Calculated properties

Q: What does r²SCAN give for a (100)-oriented surface of Au1 Mn1 O3 (#11) (slab thickness = 4.4 Å) (remark: not the ground state)?
A: The mean NN distance is 1.947 Å, the extent of the slab's atomic coordinates along the surface normal is 2.286 Å and the smallest interatomic separation is 1.921 Å.

Task: estimate the HSE06+D3(BJ) result for Br substituting for S (site 6 of 10) in ZrTi2Sn2S10 (P3m1) (1 in 30) (remark: doubtful: it includes the strain energy of another functional's geometry).
Answer: substitutional energy 0.52 eV

Task: estimate the GGA-PBEsol result for the (110) surface of Mg2NbPd3 (P4/mmm) (8.2 Å film).
Answer: calculated band-gap energy 0.00 eV

Task: estimate the HSE result for a (010)-oriented surface of Ni3 Pd1 (#12) (slab thickness = 5.2 Å) (remark: doubtful: the cells may be in different spin or electronic states, so their differences needn't come from the stated change).
Answer: net spin moment 0.86 Bohr magnetons per atom

Q: What does HSE give for the (100) surface of RuCo2CuAl4 (I4/mmm) (5.9 Å film)?
A: The calculated band-gap energy is 0.00 eV.

Q: What does PET-OMat-S (machine-learned potential) give for C2 Mg1 N4 Zn1 (#24)?
A: The atomic volume is 14.0 Å³ per atom.

Task: estimate the HSE result for Ag substituting for Mg in MgCd3Po4 (I-42m) (1 in 4).
Answer: calculated largest spacing between adjacent energy levels near the Fermi level 0.221 eV and largest atomic spin magnetic moment 0.050 μ_B

Q: What does r²SCAN give for a (110)-oriented surface of Ag1 La1 Y1 Zn1 (#216) (slab thickness = 10.3 Å)?
A: The specific surface energy is 0.93 J m⁻².

Q: What does GGA-PBEsol give for Br substituting for S (next to 4 Ba and 2 La) in Ba5La3S8 (R-3m) (1 in 16)?
A: The average DOS within approximately ±0.4 eV of the Fermi level is 0.390 states/eV per atom.

Task: estimate the GGA-PBEsol result for Cr2 Si1 Sn3 (#5) (remark: not the ground state).
Answer: average nearest-neighbor distance around Si (CN = 10) 2.924 Å and average nearest-neighbor distance around Sn (CN = 10) 2.950 Å

Q: What does v2-sregTM give for Fe5 Mn3 (#166) (remark: not the ground state; doubtful)?
A: The average DOS within approximately ±0.4 eV of the Fermi level is 1.579 states/eV per atom.

Q: What does r²SCAN+rVV10 give for S2 Sn1 Te2 W1 (#8)?
A: The average layer spacing d_avg is 6.423 Å.